DFT results

Compound & Symmetry & System & Functional & Site spin magnetisation (Voronoi-cell integration) [electrons] & Integrated s spin density inside the atomic PAW sphere [electrons] & p contribution to the site's PAW-sphere spin magnetisation [electrons] & d-projected spin magnetization within the atom's PAW sphere [electrons] \\
\hline
diamond cubic silicon & Fd3̄m, #227 & gallium-vacancy complex (Ga_Si–V_Si), charge 0, spin 1/2, about Cs symmetry, nucleus: Si with 3 Si at 2.34 to 2.35 Å, with the most spin & hybrid DFT (HSE06) & 0.521 & 0.037 & 0.172 & -0.002 \\